First-principles data

* Sr2GeSb2 (P2_1/c): r2SCAN+rVV10 E above hull 36 meV/atom, cohesive energy 3.60 eV/atom, volumetric mass density 5.07 g/cm³, formation energy per atom including spin-orbit coupling -0.895 eV/atom
* FrMgBr3 (P6_3/mmc): DFT-HSE06 calculated electronic band gap 5.30 eV
* LiScPo2 (P-3m1): r2SCAN+rVV10 shifted to the HSE06 gap calculated absorption onset relative to the band gap 0.76 eV, photon energy at which the direct absorption coefficient reaches 10 μm⁻¹ 1.83 eV, absorption coefficient at 589 nm from direct transitions 26 per μm, photovoltaic efficiency limit of a 0.5 μm film from direct optical transitions 13.2 %
* BaPdAuZn (R3m): DFT-r2SCAN wavelength of the dip in R(λ) 460 nm, reflectivity at the dip 41 %
* FrNaIn2Bi2 (P-3m1): DFT-HSE06 calculated band gap including spin-orbit coupling 0.00 eV
* Rb2MnI4 (P2_1/m): r2SCAN+U+rVV10 CBM effective mass 22.00 m₀
* Pd2ZnAl3 (P4/mmm): DFT-r2SCAN R at λ = 450 nm 67 %, R at λ = 550 nm 66 %, R at λ = 633 nm 64 %, R at λ = 650 nm 63 %
* Y3Co2B2N3 (I4/mmm): DFT-r2SCAN electron occupation of the 4d subshell per yttrium atom 1.6, centre of gravity of the occupied Y 4d states with respect to the Fermi energy -3.46 eV, electron occupation of the 3d subshell per cobalt atom 7.9, centre of gravity of the occupied Co 3d states with respect to the Fermi energy -1.83 eV, electron occupation of the 2p subshell per boron atom 2.3, centre of gravity of the occupied B 2p states with respect to the Fermi energy -4.17 eV
* RbCrCl3 (C2/c): r2SCAN+U+rVV10 B/G 2.44, P-wave velocity V_P 3.15 km s⁻¹, sound velocity v_T (shear mode) 1.62 km s⁻¹, mean sound speed 1.82 km s⁻¹, characteristic Debye temperature Θ 183 K, κ_min 0.41 W/m-K
* Ag2NiF4 (Pbam): DFT-HSE06 size of the largest magnetic moment inside any nickel atomic sphere 1.75 μ_B
* Cr2MnRuN (Amm2): DFT-r2SCAN principal EFG component V_zz at the Cr site -4.98 ×10²¹ V/m², asymmetry parameter of the electric field gradient at Cr 0.12, abs(C_Q) for Cr 18.1 MHz, position of the highest-frequency peak in the chromium NQR spectrum 9.06 MHz, principal EFG component V_zz at the Mn site -3.85 ×10²¹ V/m², asymmetry parameter of the electric field gradient at Mn 0.18
* Ca2CuGe6 (Amm2): DFT-r2SCAN E_form -0.28 eV/atom